Relaxed structures from a DFT study of F at the coincidence interface of Cu(111) with Si-terminated 3C-SiC(111)

They can include metastable forms and reference structures, such as a clean host or a free molecule. Learned potentials proposed many of the starting structures, and made any amorphous part.

A periodic cell (C36Cu90FSi36), relaxed in r2SCAN with the first 31 atoms held:
163
Lattice="8.8487 2.1895 0 -6.3205 6.5684 0 0 0 24.6907" pbc="T T T"
Si -6.311 6.565 21.035
Si -2.102 2.193 21.056
Si 0.854 2.906 21.062
Si 3.801 3.646 21.059
Si -4.214 4.379 21.062
Si -1.255 5.106 21.078
Si 1.691 5.828 21.056
Si -3.354 7.295 21.056
Si -0.404 8.031 21.062
C 4.23 1.941 21.624
C 2.111 4.128 21.624
C 5.064 4.869 21.624
C 1.278 1.195 21.674
C 7.186 2.686 21.674
C -0.829 3.401 21.689
C -2.945 5.589 21.689
C 0.008 6.327 21.689
C 2.941 7.057 21.674
Cu 1.317 2.078 23.549
Cu -1.25 2.238 23.498
Cu 6.401 2.279 23.549
Cu -0.014 4.308 23.487
Cu -2.566 4.429 23.487
Cu -3.741 6.535 23.498
Cu 1.226 6.544 23.498
Cu -6.311 6.565 23.499
Cu -1.185 6.579 23.487
Cu 3.686 6.581 23.549
Cu 3.895 2.175 23.578
Cu 2.481 4.3 23.578
Cu 5.029 4.463 23.578
Cu -0.007 1.452 0.901
Cu 2.557 1.461 0.911
Cu 5.099 1.458 0.902
Cu 1.257 3.619 0.902
Cu 3.802 3.648 0.917
Cu -1.278 3.651 0.875
Cu 6.319 3.663 0.911
Cu 0.018 5.815 0.875
Cu 2.53 5.82 0.911
Cu -5.043 5.856 0.901
Cu -2.504 5.856 0.875
Cu 5.05 5.867 0.902
Cu 1.287 8.015 0.901
Cu -1.249 5.108 2.945
Cu 1.279 0.733 2.968
Cu -2.519 2.927 2.96
Cu 0.004 2.915 2.958
Cu 2.542 2.917 2.975
Cu 5.075 2.918 2.974
Cu 7.598 2.918 2.967
Cu -3.775 5.122 2.957
Cu 1.276 5.1 2.96
Cu 3.807 5.112 2.974
Cu -2.503 7.299 2.96
Cu 0.026 7.29 2.957
Cu 2.547 7.299 2.967
Cu -1.253 2.192 5.025
Cu 1.278 2.189 5.025
Cu 3.813 2.186 5.026
Cu 6.342 2.184 5.025
Cu -2.51 4.385 5.02
Cu 0.014 4.375 5.022
Cu 2.545 4.377 5.026
Cu 5.075 4.379 5.026
Cu -6.301 6.568 5.026
Cu -3.767 6.572 5.022
Cu -1.238 6.564 5.02
Cu 1.285 6.56 5.024
Cu 3.814 6.571 5.023
Cu 0.015 1.456 7.079
Cu 2.551 1.46 7.083
Cu 5.086 1.458 7.086
Cu 1.284 3.641 7.086
Cu 3.815 3.646 7.087
Cu 6.34 3.646 7.083
Cu -1.248 3.651 7.09
Cu -5.032 5.843 7.076
Cu -2.499 5.841 7.089
Cu 0.025 5.829 7.089
Cu 2.555 5.833 7.081
Cu 5.076 5.84 7.086
Cu 1.293 8.02 7.078
Cu 1.28 0.733 9.14
Cu -2.529 2.93 9.139
Cu 0.006 2.898 9.139
Cu 7.612 2.904 9.141
Cu -3.768 5.136 9.138
Cu 1.296 5.074 9.138
Cu -2.474 7.316 9.139
Cu 0.055 7.286 9.139
Cu 2.568 7.302 9.139
Cu 2.565 2.91 9.154
Cu 5.084 2.929 9.153
Cu -1.235 5.107 9.165
Cu 3.812 5.1 9.153
Cu 6.289 2.12 11.174
Cu -1.334 2.199 11.155
Cu 1.261 2.267 11.176
Cu 1.334 6.475 11.152
Cu -3.709 6.647 11.153
Cu 3.908 6.554 11.171
Cu 3.788 2.202 11.333
Cu -0.012 4.34 11.271
Cu 5.09 4.345 11.333
Cu -2.508 4.435 11.269
Cu 2.587 4.397 11.327
Cu -1.183 6.547 11.27
F -6.31 6.567 11.959
Si -2.097 2.184 13.436
Si 0.835 2.941 13.433
Si -4.175 4.381 13.434
Si -1.254 5.107 13.433
Si 1.698 5.838 13.435
Si -3.364 7.299 13.436
Si -0.423 7.999 13.434
Si 3.803 3.648 13.457
Si -6.31 6.566 13.602
C 1.269 1.226 14.104
C 4.222 1.942 14.106
C 7.165 2.664 14.104
C -0.844 3.406 14.114
C 2.115 4.137 14.106
C 5.07 4.864 14.106
C -2.932 5.602 14.114
C 0.013 6.313 14.114
C 2.972 7.051 14.105
Si 1.277 1.224 16.008
Si 4.222 1.942 16.007
Si 7.162 2.671 16.008
Si -0.838 3.405 16.006
Si 2.116 4.135 16.006
Si 5.068 4.863 16.007
Si -2.936 5.596 16.006
Si 0.01 6.318 16.006
Si 2.966 7.045 16.008
C -0.416 1.699 16.625
C 2.538 2.432 16.632
C 5.485 3.16 16.632
C -2.521 3.893 16.637
C 0.43 4.617 16.637
C 3.382 5.348 16.632
C -4.625 6.083 16.625
C -1.673 6.81 16.637
C 1.276 7.537 16.625
Si -0.413 1.701 18.522
Si 2.538 2.429 18.531
Si 5.487 3.161 18.531
Si -2.521 3.893 18.535
Si 0.429 4.616 18.535
Si 3.379 5.349 18.531
Si -4.625 6.08 18.521
Si -1.672 6.81 18.535
Si 1.273 7.537 18.522
C 3.801 3.646 19.145
C -6.311 6.565 19.141
C -2.093 2.189 19.15
C 0.849 2.909 19.153
C -4.21 4.382 19.153
C -1.255 5.106 19.168
C 1.69 5.839 19.15
C -3.362 7.29 19.15
C -0.404 8.027 19.153

A periodic cell (C36Cu90FSi36), relaxed in r2SCAN with the first 31 atoms held:
163
Lattice="8.8487 2.1895 0 -6.3205 6.5684 0 0 0 24.6907" pbc="T T T"
Si -6.311 6.565 21.035
Si -2.102 2.193 21.056
Si 0.854 2.906 21.062
Si 3.801 3.646 21.059
Si -4.214 4.379 21.062
Si -1.255 5.106 21.078
Si 1.691 5.828 21.056
Si -3.354 7.295 21.056
Si -0.404 8.031 21.062
C 4.23 1.941 21.624
C 2.111 4.128 21.624
C 5.064 4.869 21.624
C 1.278 1.195 21.674
C 7.186 2.686 21.674
C -0.829 3.401 21.689
C -2.945 5.589 21.689
C 0.008 6.327 21.689
C 2.941 7.057 21.674
Cu 1.317 2.078 23.549
Cu -1.25 2.238 23.498
Cu 6.401 2.279 23.549
Cu -0.014 4.308 23.487
Cu -2.566 4.429 23.487
Cu -3.741 6.535 23.498
Cu 1.226 6.544 23.498
Cu -6.311 6.565 23.499
Cu -1.185 6.579 23.487
Cu 3.686 6.581 23.549
Cu 3.895 2.175 23.578
Cu 2.481 4.3 23.578
Cu 5.029 4.463 23.578
Cu -0.021 1.491 0.899
Cu 2.545 1.499 0.911
Cu 5.087 1.495 0.905
Cu -1.292 3.687 0.874
Cu 1.243 3.656 0.901
Cu 3.789 3.686 0.918
Cu 6.306 3.7 0.906
Cu -5.056 5.895 0.898
Cu -2.516 5.893 0.875
Cu 0.005 5.852 0.876
Cu 2.514 5.859 0.908
Cu 5.036 5.903 0.898
Cu 1.273 8.053 0.901
Cu -1.275 5.182 2.945
Cu 1.251 0.809 2.963
Cu -2.548 3.001 2.957
Cu -0.025 2.99 2.958
Cu 2.516 2.99 2.975
Cu 5.049 2.992 2.973
Cu 7.57 2.993 2.962
Cu -3.802 5.196 2.954
Cu 1.251 5.172 2.96
Cu 3.78 5.187 2.971
Cu -2.528 7.374 2.961
Cu 0.001 7.363 2.958
Cu 2.521 7.374 2.961
Cu -0.023 0.109 5.017
Cu -1.298 2.3 5.019
Cu 1.237 2.301 5.022
Cu 3.777 2.298 5.028
Cu 6.303 2.292 5.023
Cu -2.551 4.494 5.015
Cu -0.024 4.485 5.023
Cu 2.508 4.482 5.027
Cu 5.03 4.489 5.024
Cu -3.809 6.685 5.015
Cu -1.276 6.677 5.021
Cu 1.249 6.667 5.02
Cu 3.772 6.68 5.018
Cu -0.039 1.604 7.064
Cu 2.498 1.614 7.078
Cu 5.035 1.605 7.093
Cu -1.302 3.795 7.076
Cu 1.234 3.785 7.093
Cu 3.762 3.789 7.1
Cu 6.28 3.79 7.081
Cu -5.084 5.986 7.057
Cu -2.556 5.994 7.077
Cu -0.023 5.977 7.088
Cu 2.503 5.968 7.083
Cu 5.021 5.987 7.081
Cu 1.237 8.16 7.071
Cu 1.223 0.922 9.104
Cu 3.76 0.94 9.143
Cu -2.587 3.116 9.133
Cu -0.054 3.088 9.145
Cu 7.553 3.088 9.109
Cu -3.834 5.316 9.133
Cu -1.327 5.303 9.127
Cu -0.023 7.466 9.149
Cu 2.505 7.455 9.106
Cu 2.479 3.09 9.184
Cu 5.028 3.107 9.171
Cu 1.23 5.254 9.155
Cu 3.767 5.28 9.16
Cu -0.019 0.158 11.108
Cu -1.441 2.319 11.136
Cu 6.315 2.329 11.242
Cu -0.158 4.694 11.157
Cu 1.258 6.733 11.216
Cu 3.828 6.821 11.22
Cu -3.824 6.874 11.16
Cu 3.765 2.443 11.264
Cu -2.574 4.597 11.268
Cu 2.535 4.665 11.259
Cu -1.329 6.831 11.274
Cu 4.999 4.585 11.39
F 0.866 2.837 11.977
Si -4.168 4.346 13.448
Si 6.759 4.319 13.439
Si -1.235 5.08 13.422
Si 1.711 5.816 13.433
Si -3.333 7.271 13.433
Si -0.408 7.98 13.448
Si 2.55 8.713 13.432
Si 3.812 3.611 13.451
Si 0.863 2.866 13.628
C 1.291 1.169 14.12
C 4.239 1.915 14.123
C 7.185 2.627 14.108
C -0.828 3.367 14.107
C 2.124 4.103 14.11
C 5.081 4.829 14.107
C -2.915 5.566 14.107
C 0.026 6.285 14.113
C 2.985 7.016 14.102
Si 1.286 1.177 16.015
Si 4.234 1.921 16.013
Si 7.18 2.643 16
Si -0.835 3.379 16.014
Si 2.129 4.115 16.021
Si 5.076 4.835 16.009
Si -2.925 5.571 16.003
Si 0.02 6.297 16.005
Si 2.974 7.027 15.997
C -0.405 1.674 16.626
C 2.545 2.406 16.634
C 5.499 3.137 16.636
C -2.513 3.869 16.637
C 0.436 4.594 16.636
C 3.391 5.328 16.633
C -4.612 6.051 16.632
C -1.664 6.786 16.637
C 1.287 7.513 16.626
Si -0.408 1.686 18.522
Si 2.544 2.414 18.533
Si 5.494 3.148 18.532
Si -2.516 3.878 18.537
Si 0.434 4.602 18.537
Si 3.384 5.335 18.532
Si -4.618 6.063 18.524
Si -1.667 6.796 18.535
Si 1.279 7.524 18.52
C 3.806 3.634 19.145
C -6.306 6.552 19.142
C -2.087 2.177 19.151
C 0.854 2.897 19.154
C -1.251 5.094 19.168
C 1.695 5.826 19.15
C 4.644 6.558 19.155
C -3.357 7.277 19.151
C -0.399 8.014 19.153

A periodic cell (C36Cu90FSi36), relaxed in r2SCAN with the first 31 atoms held:
163
Lattice="8.8487 2.1895 0 -6.3205 6.5684 0 0 0 24.6907" pbc="T T T"
Si -6.311 6.565 21.035
Si -2.102 2.193 21.056
Si 0.854 2.906 21.062
Si 3.801 3.646 21.059
Si -4.214 4.379 21.062
Si -1.255 5.106 21.078
Si 1.691 5.828 21.056
Si -3.354 7.295 21.056
Si -0.404 8.031 21.062
C 4.23 1.941 21.624
C 2.111 4.128 21.624
C 5.064 4.869 21.624
C 1.278 1.195 21.674
C 7.186 2.686 21.674
C -0.829 3.401 21.689
C -2.945 5.589 21.689
C 0.008 6.327 21.689
C 2.941 7.057 21.674
Cu 1.317 2.078 23.549
Cu -1.25 2.238 23.498
Cu 6.401 2.279 23.549
Cu -0.014 4.308 23.487
Cu -2.566 4.429 23.487
Cu -3.741 6.535 23.498
Cu 1.226 6.544 23.498
Cu -6.311 6.565 23.499
Cu -1.185 6.579 23.487
Cu 3.686 6.581 23.549
Cu 3.895 2.175 23.578
Cu 2.481 4.3 23.578
Cu 5.029 4.463 23.578
Cu 0.016 1.424 0.901
Cu 2.58 1.431 0.906
Cu 5.123 1.429 0.901
Cu -1.253 3.623 0.876
Cu 1.28 3.589 0.902
Cu 3.826 3.62 0.917
Cu 6.345 3.637 0.91
Cu -5.018 5.826 0.901
Cu -2.479 5.827 0.873
Cu 0.043 5.786 0.874
Cu 2.554 5.791 0.909
Cu 5.075 5.838 0.902
Cu 1.313 7.986 0.899
Cu -1.199 5.054 2.945
Cu 1.328 0.676 2.964
Cu -2.471 2.871 2.961
Cu 0.051 2.858 2.96
Cu 2.59 2.858 2.97
Cu 5.125 2.861 2.97
Cu 7.646 2.86 2.965
Cu 1.325 5.042 2.961
Cu -3.724 5.066 2.954
Cu 3.854 5.056 2.969
Cu -2.454 7.242 2.957
Cu 0.074 7.234 2.957
Cu 2.595 7.242 2.964
Cu -1.185 2.108 5.025
Cu 1.349 2.104 5.021
Cu 3.887 2.101 5.02
Cu 6.413 2.102 5.027
Cu -2.435 4.301 5.019
Cu 0.086 4.291 5.025
Cu 2.62 4.288 5.021
Cu 5.144 4.297 5.02
Cu -6.231 6.485 5.02
Cu -3.695 6.485 5.016
Cu -1.164 6.484 5.022
Cu 1.359 6.476 5.02
Cu 3.887 6.486 5.014
Cu 0.107 1.347 7.071
Cu 2.651 1.342 7.073
Cu 5.181 1.349 7.094
Cu -1.15 3.539 7.094
Cu 1.384 3.529 7.08
Cu 3.914 3.53 7.085
Cu 6.426 3.54 7.089
Cu -4.938 5.725 7.059
Cu -2.395 5.734 7.084
Cu 0.13 5.719 7.093
Cu 2.651 5.717 7.072
Cu 5.177 5.729 7.077
Cu 1.383 7.906 7.072
Cu 1.404 0.585 9.108
Cu 2.677 2.746 9.131
Cu 0.141 2.76 9.136
Cu 7.708 2.764 9.116
Cu -3.627 4.999 9.109
Cu 3.937 4.98 9.133
Cu 2.674 7.145 9.123
Cu -2.395 2.792 9.157
Cu 5.19 2.788 9.172
Cu 1.428 4.95 9.16
Cu -1.095 4.973 9.164
Cu 0.17 7.141 9.15
Cu -2.357 7.171 9.163
Cu -6.185 6.43 11.114
Cu 4.069 6.474 11.13
Cu -1.158 1.98 11.214
Cu 6.463 1.974 11.187
Cu 1.405 2.055 11.249
Cu 0.126 4.122 11.216
Cu 2.85 4.083 11.168
Cu -1.081 6.366 11.249
Cu -3.655 6.484 11.198
Cu 5.256 4.248 11.319
Cu -2.333 4.255 11.26
Cu 4.006 1.968 11.414
F 1.667 5.923 11.976
Si -0.025 0.041 13.431
Si 5.872 1.475 13.444
Si -2.118 2.205 13.445
Si 0.814 2.963 13.436
Si 3.791 3.676 13.445
Si -4.207 4.403 13.431
Si -1.281 5.122 13.425
Si 2.921 0.76 13.45
Si 1.676 5.885 13.626
C 1.242 1.254 14.101
C 4.193 1.97 14.111
C 7.141 2.693 14.111
C -0.863 3.429 14.117
C 2.096 4.169 14.108
C 5.049 4.891 14.111
C -2.959 5.626 14.106
C -0.019 6.344 14.12
C 2.95 7.093 14.111
Si 1.252 1.24 15.997
Si 4.204 1.964 16.011
Si 7.152 2.69 16.002
Si -0.854 3.422 16.007
Si 2.103 4.149 16.017
Si 5.052 4.881 16.008
Si -2.955 5.615 16.002
Si -0.017 6.342 16.021
Si 2.954 7.082 16.011
C -0.431 1.717 16.628
C 2.52 2.447 16.634
C 5.471 3.177 16.634
C -2.536 3.912 16.636
C 0.413 4.635 16.637
C 3.366 5.372 16.631
C -4.638 6.107 16.628
C -1.694 6.829 16.64
C 1.26 7.556 16.628
Si -0.423 1.711 18.521
Si 2.529 2.44 18.532
Si 5.478 3.172 18.531
Si -2.53 3.904 18.535
Si 0.42 4.627 18.537
Si 3.37 5.361 18.531
Si -4.633 6.092 18.523
Si -1.683 6.821 18.538
Si 1.264 7.549 18.523
C 0.001 0.007 19.142
C 3.793 3.656 19.145
C 2.95 0.732 19.152
C 5.907 1.468 19.154
C -2.101 2.199 19.15
C 0.841 2.918 19.154
C -4.218 4.393 19.153
C -1.263 5.116 19.168
C 1.682 5.848 19.151

A periodic cell (C36Cu90FSi36), relaxed in r2SCAN with the first 31 atoms held:
163
Lattice="8.8487 2.1895 0 -6.3205 6.5684 0 0 0 24.6907" pbc="T T T"
Si -6.311 6.565 21.035
Si -2.102 2.193 21.056
Si 0.854 2.906 21.062
Si 3.801 3.646 21.059
Si -4.214 4.379 21.062
Si -1.255 5.106 21.078
Si 1.691 5.828 21.056
Si -3.354 7.295 21.056
Si -0.404 8.031 21.062
C 4.23 1.941 21.624
C 2.111 4.128 21.624
C 5.064 4.869 21.624
C 1.278 1.195 21.674
C 7.186 2.686 21.674
C -0.829 3.401 21.689
C -2.945 5.589 21.689
C 0.008 6.327 21.689
C 2.941 7.057 21.674
Cu 1.317 2.078 23.549
Cu -1.25 2.238 23.498
Cu 6.401 2.279 23.549
Cu -0.014 4.308 23.487
Cu -2.566 4.429 23.487
Cu -3.741 6.535 23.498
Cu 1.226 6.544 23.498
Cu -6.311 6.565 23.499
Cu -1.185 6.579 23.487
Cu 3.686 6.581 23.549
Cu 3.895 2.175 23.578
Cu 2.481 4.3 23.578
Cu 5.029 4.463 23.578
Cu -0.061 1.488 0.894
Cu 2.508 1.494 0.91
Cu 5.049 1.489 0.907
Cu -1.331 3.685 0.87
Cu 1.206 3.655 0.899
Cu 3.752 3.682 0.918
Cu 6.267 3.696 0.906
Cu -0.032 5.847 0.876
Cu -5.096 5.891 0.896
Cu -2.554 5.889 0.874
Cu 2.476 5.857 0.905
Cu 4.996 5.901 0.896
Cu 1.233 8.049 0.9
Cu -0.099 2.986 2.95
Cu -1.352 5.175 2.943
Cu 1.173 0.803 2.955
Cu -2.624 2.996 2.95
Cu 2.442 2.985 2.97
Cu 4.976 2.985 2.969
Cu 7.495 2.986 2.956
Cu -3.879 5.19 2.95
Cu 1.176 5.166 2.96
Cu 3.703 5.181 2.969
Cu -2.603 7.366 2.962
Cu -0.074 7.352 2.961
Cu 2.443 7.366 2.961
Cu -1.408 2.292 5.004
Cu 1.127 2.295 5.011
Cu 3.669 2.292 5.02
Cu 6.194 2.279 5.017
Cu 8.713 2.29 5.011
Cu -2.67 4.483 5.011
Cu -0.139 4.477 5.018
Cu 2.396 4.474 5.029
Cu 4.92 4.479 5.015
Cu -3.926 6.677 5.008
Cu -1.389 6.663 5.024
Cu 1.138 6.654 5.029
Cu 3.656 6.671 5.017
Cu -0.184 1.596 7.041
Cu 2.356 1.606 7.061
Cu 4.889 1.589 7.081
Cu -1.458 3.783 7.065
Cu 1.081 3.785 7.083
Cu 3.621 3.781 7.097
Cu 6.137 3.772 7.062
Cu -5.24 5.976 7.059
Cu -2.713 5.974 7.066
Cu -0.176 5.957 7.101
Cu 2.355 5.956 7.104
Cu 4.862 5.966 7.079
Cu 1.093 8.146 7.068
Cu 1.047 0.923 9.092
Cu 3.567 0.91 9.111
Cu -2.759 3.072 9.109
Cu -0.249 3.092 9.109
Cu 2.301 3.102 9.14
Cu 7.379 3.069 9.091
Cu -4.047 5.293 9.109
Cu -0.201 7.443 9.139
Cu 2.312 7.448 9.131
Cu 4.847 3.078 9.154
Cu 1.025 5.248 9.195
Cu -1.511 5.269 9.151
Cu 3.572 5.264 9.196
Cu -0.18 0.208 11.129
Cu -1.558 2.32 11.137
Cu 0.948 2.465 11.14
Cu -3.01 4.466 11.127
Cu 6.12 2.352 11.212
Cu -4.009 6.796 11.183
Cu 1.033 6.768 11.234
Cu -1.551 6.955 11.166
Cu 3.476 2.439 11.261
Cu 4.789 4.496 11.345
Cu 2.232 4.59 11.325
Cu 3.482 6.769 11.326
F -1.056 5.002 12.005
Si -2.055 2.135 13.439
Si 0.913 2.877 13.434
Si -4.131 4.332 13.442
Si 1.768 5.823 13.443
Si -6.24 6.538 13.443
Si -3.296 7.272 13.428
Si -0.365 7.989 13.434
Si 3.842 3.608 13.46
Si -1.17 5.053 13.661
C 1.339 1.181 14.11
C 4.278 1.911 14.118
C 7.231 2.63 14.102
C -0.778 3.347 14.131
C 2.162 4.11 14.109
C 5.116 4.823 14.113
C -2.869 5.559 14.106
C 0.075 6.294 14.129
C 3.03 7.028 14.108
Si 1.318 1.19 15.998
Si 4.262 1.922 16.01
Si 7.213 2.646 15.998
Si -0.793 3.36 16.026
Si 2.153 4.113 16.009
Si 5.101 4.835 16.01
Si -2.903 5.57 16.017
Si 0.06 6.306 16.028
Si 3.007 7.029 16.004
C -0.371 1.666 16.635
C 2.574 2.41 16.632
C 5.527 3.136 16.633
C -2.483 3.866 16.638
C 0.464 4.595 16.641
C 3.416 5.329 16.634
C -4.586 6.059 16.631
C -1.636 6.787 16.639
C 1.32 7.519 16.633
Si -0.389 1.684 18.526
Si 2.56 2.417 18.53
Si 5.51 3.148 18.53
Si -2.5 3.877 18.538
Si 0.451 4.602 18.54
Si 3.4 5.336 18.531
Si -4.602 6.066 18.524
Si -1.651 6.796 18.539
Si 1.297 7.526 18.526
C 3.821 3.634 19.145
C -6.29 6.552 19.145
C -2.072 2.176 19.152
C 0.869 2.897 19.155
C -4.19 4.369 19.154
C -1.237 5.094 19.169
C 1.709 5.827 19.152
C -3.343 7.279 19.151
C -0.385 8.015 19.154

A periodic cell (C36Cu90FSi36), relaxed in r2SCAN with the first 31 atoms held:
163
Lattice="8.8487 2.1895 0 -6.3205 6.5684 0 0 0 24.6907" pbc="T T T"
Si -6.311 6.565 21.035
Si -2.102 2.193 21.056
Si 0.854 2.906 21.062
Si 3.801 3.646 21.059
Si -4.214 4.379 21.062
Si -1.255 5.106 21.078
Si 1.691 5.828 21.056
Si -3.354 7.295 21.056
Si -0.404 8.031 21.062
C 4.23 1.941 21.624
C 2.111 4.128 21.624
C 5.064 4.869 21.624
C 1.278 1.195 21.674
C 7.186 2.686 21.674
C -0.829 3.401 21.689
C -2.945 5.589 21.689
C 0.008 6.327 21.689
C 2.941 7.057 21.674
Cu 1.317 2.078 23.549
Cu -1.25 2.238 23.498
Cu 6.401 2.279 23.549
Cu -0.014 4.308 23.487
Cu -2.566 4.429 23.487
Cu -3.741 6.535 23.498
Cu 1.226 6.544 23.498
Cu -6.311 6.565 23.499
Cu -1.185 6.579 23.487
Cu 3.686 6.581 23.549
Cu 3.895 2.175 23.578
Cu 2.481 4.3 23.578
Cu 5.029 4.463 23.578
Cu -0.072 1.376 0.894
Cu 2.495 1.382 0.907
Cu 5.034 1.379 0.9
Cu 1.197 3.544 0.894
Cu -1.341 3.576 0.872
Cu 3.738 3.574 0.917
Cu 6.252 3.588 0.909
Cu -0.041 5.74 0.87
Cu 2.468 5.749 0.906
Cu -5.106 5.78 0.903
Cu -2.566 5.779 0.877
Cu 4.988 5.794 0.907
Cu 1.223 7.94 0.897
Cu -0.116 2.768 2.949
Cu -1.368 4.96 2.941
Cu -0.097 7.141 2.949
Cu 1.157 0.591 2.964
Cu -2.641 2.779 2.956
Cu 2.421 2.772 2.971
Cu 4.952 2.769 2.966
Cu 7.475 2.77 2.956
Cu -3.898 4.979 2.962
Cu 1.154 4.951 2.955
Cu 3.682 4.969 2.968
Cu -2.624 7.151 2.958
Cu 2.422 7.153 2.962
Cu -1.431 1.972 5.01
Cu 1.102 1.979 5.027
Cu 3.633 1.971 5.021
Cu 6.163 1.963 5.009
Cu -2.692 4.164 5.011
Cu -0.164 4.151 5.018
Cu 2.365 4.164 5.025
Cu 4.886 4.162 5.01
Cu -1.417 6.342 5.013
Cu 1.106 6.342 5.016
Cu -3.948 6.365 5.025
Cu 3.628 6.361 5.018
Cu 2.368 8.545 5.015
Cu 6.097 3.361 7.044
Cu -0.218 1.183 7.066
Cu 2.319 1.189 7.101
Cu -1.49 3.356 7.075
Cu 1.054 3.363 7.104
Cu 3.567 3.359 7.085
Cu -2.739 5.55 7.07
Cu -0.207 5.532 7.08
Cu 4.827 5.546 7.061
Cu -5.271 5.567 7.069
Cu 2.315 5.554 7.09
Cu -1.475 7.732 7.066
Cu 1.054 7.737 7.06
Cu 1.005 0.415 9.123
Cu -0.283 2.578 9.135
Cu 4.789 2.555 9.104
Cu 7.306 2.579 9.089
Cu -4.061 4.724 9.086
Cu -1.539 4.728 9.138
Cu 6.015 4.74 9.121
Cu -2.78 6.941 9.146
Cu -0.259 6.936 9.111
Cu 2.273 6.965 9.131
Cu 2.279 2.568 9.22
Cu 3.503 4.739 9.153
Cu 1.005 4.75 9.175
Cu 5.99 1.762 11.127
Cu -4.241 5.975 11.081
Cu -1.698 1.807 11.165
Cu 0.827 1.84 11.231
Cu 4.637 3.868 11.203
Cu -1.456 6.074 11.159
Cu 1.005 6.21 11.216
Cu 2.193 8.434 11.155
Cu -2.881 3.958 11.256
Cu -0.328 3.97 11.313
Cu 3.452 6.099 11.271
Cu 2.177 3.972 11.386
F 3.106 0.957 12.014
Si 0.05 0.066 13.441
Si 5.968 1.517 13.446
Si -2.066 2.262 13.448
Si 0.89 2.998 13.446
Si 3.853 3.719 13.449
Si -4.159 4.442 13.426
Si -1.194 5.181 13.435
Si 1.758 5.902 13.458
Si 3.026 0.824 13.666
C 1.317 1.286 14.111
C 7.219 2.745 14.111
C -0.796 3.472 14.109
C 2.162 4.197 14.116
C 5.108 4.937 14.122
C -2.892 5.665 14.107
C 0.065 6.384 14.119
C 3.011 7.123 14.11
C 4.29 2.025 14.151
Si 1.298 1.268 16.02
Si 4.274 2.004 16.037
Si 7.207 2.723 16.002
Si -0.8 3.455 16.008
Si 2.149 4.179 16.015
Si 5.098 4.914 16.012
Si -2.901 5.636 16.018
Si 0.05 6.367 16.009
Si 2.994 7.1 16.002
C -0.383 1.749 16.633
C 2.571 2.474 16.639
C 5.529 3.214 16.648
C -2.486 3.937 16.641
C 0.462 4.662 16.642
C 3.41 5.396 16.635
C -4.593 6.126 16.628
C -1.638 6.853 16.642
C 1.308 7.586 16.629
Si -0.394 1.729 18.526
Si 2.557 2.455 18.536
Si 5.51 3.191 18.538
Si -2.501 3.919 18.539
Si 0.449 4.643 18.538
Si 3.396 5.376 18.532
Si -4.606 6.105 18.524
Si -1.652 6.835 18.54
Si 1.292 7.565 18.522
C 0.026 0.021 19.143
C 3.819 3.671 19.147
C 2.975 0.744 19.152
C 5.933 1.483 19.156
C -2.074 2.215 19.156
C 0.867 2.933 19.156
C -4.193 4.405 19.154
C -1.237 5.129 19.171
C 1.707 5.863 19.153
